[G0W0@r2SCAN] LiMgAg3 (P21/m): G0W0 quasiparticle lifetime of electrons 2 eV above the Fermi level = 7.6 fs, single-shot GW inelastic MFP of excited electrons at 2 eV = 8.1 nm, single-shot GW inelastic MFP of excited electrons at 5 eV = 1.95 nm, quasihole lifetime at 2 eV from one-shot GW = 8.4 fs, G0W0 hole inelastic mean free path at 2 eV = 7.5 nm
[G0W0@r2SCAN] rhombohedral ordered LaTe₀.₇₅S₀.₂₅ (R3̄m): G0W0 quasiparticle lifetime of electrons 2 eV above the Fermi level = 2.7 fs, single-shot GW inelastic MFP of excited electrons at 2 eV = 0.2 nm, single-shot GW inelastic MFP of excited electrons at 5 eV = 0.5 nm
[G0W0@r2SCAN] YCu4P3 (P4/nmm): G0W0 quasiparticle lifetime of electrons 2 eV above the Fermi level = 11.9 fs, single-shot GW inelastic MFP of excited electrons at 2 eV = 4.8 nm, single-shot GW inelastic MFP of excited electrons at 5 eV = 1.3 nm, quasihole lifetime at 2 eV from one-shot GW = 10.2 fs, G0W0 hole inelastic mean free path at 2 eV = 3.3 nm
[G0W0@r2SCAN] orthorhombic AsGaSc₂ (Cmcm): G0W0 quasiparticle lifetime of electrons 2 eV above the Fermi level = 6.35 fs, single-shot GW inelastic MFP of excited electrons at 2 eV = 1.6 nm, single-shot GW inelastic MFP of excited electrons at 5 eV = 0.5 nm, quasihole lifetime at 2 eV from one-shot GW = 7.4 fs, G0W0 hole inelastic mean free path at 2 eV = 2.4 nm
[G0W0@r2SCAN] hexagonal Ru₃W (P6₃/mmc): G0W0 quasiparticle lifetime of electrons 2 eV above the Fermi level = 9.0 fs, single-shot GW inelastic MFP of excited electrons at 2 eV = 2.68 nm, single-shot GW inelastic MFP of excited electrons at 5 eV = 1.7 nm, quasihole lifetime at 2 eV from one-shot GW = 5.2 fs, G0W0 hole inelastic mean free path at 2 eV = 1.6 nm
[G0W0@r2SCAN] orthorhombic AsSc₂Si (Cmcm): G0W0 quasiparticle lifetime of electrons 2 eV above the Fermi level = 7.4 fs, single-shot GW inelastic MFP of excited electrons at 2 eV = 2.1 nm, single-shot GW inelastic MFP of excited electrons at 5 eV = 0.6 nm, quasihole lifetime at 2 eV from one-shot GW = 10.3 fs, G0W0 hole inelastic mean free path at 2 eV = 3.1 nm
[G0W0@r2SCAN] rhombohedral AsSc₂Se (R3̄m): G0W0 quasiparticle lifetime of electrons 2 eV above the Fermi level = 2.5 fs, single-shot GW inelastic MFP of excited electrons at 2 eV = 0.5 nm, single-shot GW inelastic MFP of excited electrons at 5 eV = 0.7 nm, quasihole lifetime at 2 eV from one-shot GW = 17.1 fs, G0W0 hole inelastic mean free path at 2 eV = 6.6 nm
[G0W0@r2SCAN] monoclinic ordered Ta₀.₃Nb₀.₇ (C2/m): G0W0 quasiparticle lifetime of electrons 2 eV above the Fermi level = 7.2 fs, single-shot GW inelastic MFP of excited electrons at 2 eV = 5.0 nm, single-shot GW inelastic MFP of excited electrons at 5 eV = 0.7 nm, quasihole lifetime at 2 eV from one-shot GW = 2.9 fs, G0W0 hole inelastic mean free path at 2 eV = 1.1 nm